First-principles data

At the HSE06 hybrid DFT level, Mo on Al's site in wurtzite AlN [P63mc] (charge +2, spin 1/2, about Cs symmetry, nucleus: N with 1 Mo at 1.91 Å and 3 Al at 1.94 to 1.97 Å, 1.91 Å from the atom with the most spin, mean of 2 alike) shows an isotropic ¹⁴N hyperfine coupling a of -1.65 MHz, an axial ¹⁴N hyperfine coupling b (A∥ = a + 2b) of 2.91 MHz, a quadrupole coupling eQVzz/h of ¹⁴N of -0.76 MHz, a field-gradient asymmetry η of 0.19, a net spin on the atom (in its Voronoi cell) of 0.044 electrons and a net p spin on the atom (in its PAW sphere) of 0.015 electrons.